According to hybrid DFT (HSE06), NaTl3Pa2Te6 (space group #12) has a calculated energy band gap of 1.31 eV. At the r²SCAN+rVV10 level, C16H14F3N5O (space group P21) shows a Vzz(O) of 16.1 ×10²¹ V/m², a (Vxx − Vyy)/Vzz at the O site of 0.96, a magnitude of the O quadrupole coupling constant of 9.97 MHz and a maximum oxygen nuclear quadrupole resonance (NQR) frequency of 2.66 MHz. According to r²SCAN+rVV10, LiSnAsF6 (space group #143) has a V/N of 14.8 Å³ per atom. At the r²SCAN+rVV10 level, C9H6CoN6O2 (space group #12) shows a Vzz(Co) of 10.6 ×10²¹ V/m², a (Vxx − Vyy)/Vzz at the Co site of 0.51, a magnitude of the Co quadrupole coupling constant of 108 MHz, a maximum cobalt nuclear quadrupole resonance (NQR) frequency of 22.5 MHz, a Vzz(O) of -12.7 ×10²¹ V/m² and a (Vxx − Vyy)/Vzz at the O site of 0.66. According to r²SCAN shifted to the HSE06 gap, Rb3PaF8 (space group #139) has a RI (long-wavelength limit) of 1.48, an electronic part of the relative permittivity (εel) of 2.18, a real refractive index (589 nm) of 1.49, a long-wavelength refractive-index anisotropy of 0.001, a double refraction for 589 nm light of 0.001 and a V-number of 66. At the DFT (r2SCAN) level, Rh4PdPt3 (space group #12) shows a Rh-4d N(EF) per eV per Rh atom of 1.80, a Pd-4d N(EF) per eV per Pd atom of 1.29 and a Pt-5d N(EF) per eV per Pt atom of 1.43. According to GW (G0W0@r²SCAN), mullite-type Bi2Al4O9 has a calculated lowest direct bandgap of 4.87 eV, a QP renormalization factor Z_VBM of 0.79, a quasiparticle residue at the bottom of the conduction band of 0.84, a calculated SOC-corrected band gap of 4.69 eV and a calculated smallest same-k valence-to-conduction gap with SOC of 4.69 eV. At the DFT (r2SCAN) level, TiTa14W (space group #65) shows a plasma energy of 6.13 eV, an rms electron group velocity at EF of 4.63 ×10⁵ m/s, a λ × ρ0 of 6.59 ×10⁻¹⁶ Ω m², a minimum unscreened plasma frequency of 5.52 eV, a highest plasma frequency ωp in any direction of 7.18 eV and a ρλ along the most favorable axis of 4.87 ×10⁻¹⁶ Ω m².